DFT results

Y6PtZn5 [Cmmm], (010) surface, 22.3 Å film
functional: HSE12s
work function φ: 3.6 eV

avogadrite (potassium fluoborate) [Pnma, #62], (100) face, d_slab = 8.6 Å
functional: DFT-r2SCAN
electron affinity χ: 0.4 eV

(110)-oriented cubic Bi1 La1 Ni1 surface [F-43m, #216], d_slab = 4.7 Å
functional: BLYP
electron affinity χ: 2.6 eV

monoclinic Al1 Au2 Pd3 [C2/m, #12], V_{Au}^0 defect (site 3 of 3), 36-site supercell, all Δμ = 0 relative to the elemental phases
functional: r²SCAN+SOC
remark: doubtful: it includes the strain energy of another functional's geometry
E_form: 1.2 eV